compound  symmetry  case  theory  remark  γ$_{surf}$ [J/m2]
InScN2  Pmc21  (010) surface, 12.2 Å film  PET-OMat-S (machine-learned potential)  -  1.28
monoclinic Cd$_{3}$MgSSe$_{3}$  Cm  (010) slab, 8.5 Å thick  PBEsol+D3(BJ)  doubtful: it includes the strain energy of another functional's geometry  0.61
cubic AgAuMg$_{2}$  Fm$\bar{3}$m  (110) slab, 13.8 Å thick  r2SCAN+SOC  doubtful: it includes the strain energy of another functional's geometry  0.97
hexagonal Zn$_{3}$Cu$_{2}$Au$_{3}$  P$\bar{6}$2m  (10$\bar{1}$0) slab, 12.1 Å thick  PBEsol  -  1.19